VLaO$_{4}$ (I4$_{1}$/a), (001) slab, slab thickness = 11.9 Å / DFT (r2SCAN) / ionization potential (IP) 7.1 eV
IrGe$_{4}$ (Ccce), (001) slab, slab thickness = 8.5 Å / hybrid DFT (HSE06) / work function 4.6 eV
MnZr$_{2}$Hf$_{6}$ (P$\bar{6}$2m), Y dopant on a Zr site (YZr), sublattice concentration 1/6 / DFT (PBEsol) / electronic density of states near the Fermi level (within about 0.4 eV) 1.138 states/eV per atom
CoTa$_{3}$ (Pm$\bar{3}$n), Au dopant on a Co site (AuCo), sublattice concentration 1/8 / PBEsol+SOC / electronic density of states near the Fermi level (within about 0.4 eV) 0.854 states/eV per atom
ReRbKBr$_{6}$ (F$\bar{4}$3m) / r2SCAN+SOC (remark: not the ground state) / CBM effective mass 1.50 m0
CrSrO$_{4}$ (Imma) / CHGNet 0.3.0 (machine-learned potential) / θ$_{D}$^el 219.5 K
La2YLuO6 (P21/c), neutral La-on-Y antisite, 40-atom cell / hybrid DFT (HSE06) / theoretical maximum bandgap in the neighbourhood of the Fermi energy 6.142 eV / theoretical HOMO-LUMO gap 6.142 eV
Mg$_{2}$SrF$_{6}$ (P$\bar{3}$1m), (11$\bar{2}$0) slab, slab thickness = 5.2 Å / hybrid DFT (HSE06) / CBM depth below vacuum 1.7 eV
AgCs$_{2}$Cl$_{7}$ (I4/mmm), (010) slab, slab thickness = 7.6 Å / PET-OMat-S (machine-learned potential) / surface energy γ 0.1 J/m²
ZnV$_{4}$C$_{2}$S (P$\bar{6}$m2), neutral Zn-on-C antisite defect (Zn$_{C}$), supercell size: 32 atoms / DFT (PBEsol) / electronic density of states near the Fermi level (within about 0.4 eV) 0.630 states/eV per atom
γ-Ni, W at a substitutional site (WNi), sublattice concentration 1/27 / DFT (r2SCAN) (remark: doubtful) / electronic density of states near the Fermi level (within about 0.4 eV) 1.129 states/eV per atom / net magnetic moment of the simulation cell (spin only) 16.08 Bohr magnetons
NiZnLaGe$_{2}$ (I$\bar{4}$m2), (100) slab, slab thickness = 4.1 Å / r2SCAN+rVV10 / surface energy γ 1.4 J/m²
CuCo$_{3}$ (P4/mmm) / PET-OMat-S (machine-learned potential) / compression modulus 171 GPa
Cu$_{2}$Pt$_{9}$Ta (P4/mmm), neutral Pt vacancy defect (VPt) (site 1 of 4), 24-atom supercell, referenced to the pure elements / MACE-MPA-0 (machine-learned potential) / E$_{form}$ 1.6 eV
RhMg$_{2}$Ca (Pnma) / hybrid DFT (HSE06) (remark: doubtful: it includes the strain energy of another functional's geometry) / E$_{form}$ -0.4 eV per atom
CaO$_{4}$Cl$_{2}$, neutral Cl vacancy defect (VCl) in a sheet, 28-atom supercell, referenced to the pure elements / SevenNet-0+D3(BJ) (machine-learned potential) / E$_{form}$ 1.1 eV
Co$_{2}$Cu$_{2}$In$_{3}$Sb$_{3}$ (P3m1), (11$\bar{2}$0) slab, slab thickness = 8.3 Å / DFT (r2SCAN) / electronic density of states near the Fermi level (within about 0.2 eV) 0.531 states/eV per atom
Mo$_{2}$Nb$_{6}$Ta (C2/m), (100) slab, slab thickness = 19.5 Å / hybrid DFT (HSE06) / work function 3.7 eV
GaInLi$_{2}$Se$_{4}$ (I$\bar{4}$), neutral In vacancy defect (VIn), supercell size: 40 atoms / mBJ / net magnetic moment of the simulation cell (spin only) 1 Bohr magnetons / maximum spin magnetic moment on a single atom 0.146 Bohr magnetons
rock-salt InN (Fm$\bar{3}$m), Cd dopant on an In site (CdIn), sublattice concentration 1/16 / r2SCAN+rVV10 / energy of substitution 1.6 eV
In3PAs2 (Pm), Fe substituting for In (site 3 of 6), 16.7% Fe / DFT (r2SCAN) (remark: doubtful: the moment doesn't fit the electron count, so bands are partly filled on this k-mesh) / net magnetic moment of the simulation cell (spin only) 4.138 Bohr magnetons / maximum spin magnetic moment on a single atom 3.414 Bohr magnetons
Nb$_{2}$Ti$_{5}$ (C2/c) / MACE-MPA-0 (machine-learned potential) / E$_{form}$ 0.1 eV per atom
GaYI$_{4}$ (C2/m), two-dimensional (2D) nanosheet, 2 monolayers / rVV10 / cleaving energy 0.2 J/m²
Sr2MgAu4Si3 (P-4m2), neutral Au interstitial, 40-atom cell, from the pure elements / PET-OMat-S (machine-learned potential) / E$_{form}$ 1.1 eV